compound & functional & remark & valence offset (film less substrate) [eV] & conduction offset (film less substrate) [eV] \\
\hline
P2/c GdTaO4(001) on I-42d CuBSe2(101) & r²SCAN+rVV10 with HSE06 band edges & 4f levels left out & -3.72 & -0.468 \\
Fm-3m YN(100) on P63mc CdS(11-20) & r²SCAN+rVV10 with HSE06 band edges & - & 0.593 & -0.534 \\
SrTiO3 (100)/ScF3 (100) stack & r²SCAN+rVV10 with HSE06 band edges & - & 3.45 & -2.01 \\
PbI2 (0001) [4H polytype]/hexagonal MoTe2 (0001) stack & r²SCAN+rVV10 with HSE06 band edges & - & -1.39 & -0.395 \\
KPrS2 (0001)/Ge (110) stack, coincidence cell 2 & r²SCAN+rVV10 with HSE06 band edges & 4f levels left out & -0.447 & 1.96 \\
SrTiN2 (001)/Si (100) stack, coincidence cell 2 & r²SCAN+rVV10 with HSE06 band edges & - & -0.358 & 0.443 \\
SrF2 (110)/tetragonal BaTiO3 (110) stack & r²SCAN+rVV10 with HSE06 band edges & - & -3.11 & 2.68 \\
SnWO4 (100)/Zr3GeO8 (101) stack & r²SCAN+rVV10 with HSE06 band edges & - & 2.11 & -1.83 \\